Calculated properties

- Fm-3m PbF2(110) on Pbcn CaB2O4(001): r2SCAN+rVV10 work of separation W$_{sep}$ 0.51 J m⁻², shortest distance across the interface 2.30 Å, interface dipole potential -0.36 eV
- tetragonal Ni$_{3}$P(110)/orthorhombic SnS(100) junction: r2SCAN+rVV10 (remark: this method failed a lab check: work of separation) work of separation W$_{sep}$ 1.17 J m⁻²
- P213 CoSi(110) on I4/m Nb5Se4(100): r2SCAN+rVV10 work of separation W$_{sep}$ 0.87 J m⁻², shortest distance across the interface 2.27 Å, work function difference (CoSi minus Nb$_{5}$Se$_{4}$) 0.96 eV
- B-terminated aluminium diboride-type VB$_{2}$(0001) covered by Co(0001): r2SCAN+rVV10 (remark: this method failed its lab check) work of separation W$_{sep}$ 4.49 J m⁻², W$_{adh}$ (upper limit 2 × metal surface energy) 4.49 J m⁻², contact angle (CA) 40 deg